Simulation summary

When Na2BaMg(PO4)2 (space group P-3) is calculated with DFT-r2SCAN, the elastic constant (C15) is -2.2 GPa.

When BaYCuTeS2 (space group Cmcm) is calculated with r2SCAN+rVV10, the mean Bader charge (Ba) is 1.46 e, the mean Bader charge (Y) is 1.97 e, the mean Bader charge (Cu) is 0.26 e, the mean Bader charge (Te) is -1.07 e and the mean Bader charge (S) is -1.31 e.

When CsCaInCl6 (space group P312) is calculated with r2SCAN+rVV10, the band centre from the valence band top (filled shells, Cl 3p) is -0.81 eV.

We ran DFT-r2SCAN on Co4Ga3Ge (space group R3) and found that its field gradient Vzz (Ga) is -6.26 ×10²¹ V/m², its field gradient's asymmetry (Ga) is 0.15, its quadrupole coupling size (Ga) is 25.9 MHz, its highest NQR line (Ga) is 13.0 MHz, its field gradient Vzz (Ge) is -8.33 ×10²¹ V/m² and its field gradient's asymmetry (Ge) is 0.00.

We ran DFT-r2SCAN on Mg3Ir4Ga4 (space group Immm) and found that its nearest neighbours (Ir–Ga) is 2.46 Å and its nearest neighbours (Mg–Ir) is 2.70 Å.

When Mg5Ga2Sn2 (space group Cmce) is calculated with DFT-r2SCAN, the states at Fermi level with spin-orbit coupling is 0.37 per eV per atom.

When ThCuPO (space group P4/nmm) is calculated with DFT-r2SCAN, the resistivity times mean free path along worst axis is 718 ×10⁻¹⁶ Ω m².

When Y3Mg11 (space group Immm) is calculated with DFT-r2SCAN, the states at the Fermi level is 0.65 per eV per atom.

We ran r2SCAN+rVV10 on CsAlP2Se4S3 (space group C2) and found that its theoretical least direct gap is 2.34 eV.

We ran r2SCAN+U on LiMoO2 (space group R-3m) and found that its electrons per atom (filled shells, Mo 4d) is 4.2, its band centre from the valence band top (filled shells, Mo 4d) is -3.09 eV, its electrons per atom (filled shells, O 2p) is 5.1 and its band centre from the valence band top (filled shells, O 2p) is -4.05 eV.

We ran r2SCAN+rVV10 on NiVSe3 (space group Ama2) and found that its formation energy is -0.54 eV/atom.

When PtTe2I (space group C2/m) is calculated with r2SCAN+rVV10, the formation energy is -0.35 eV/atom.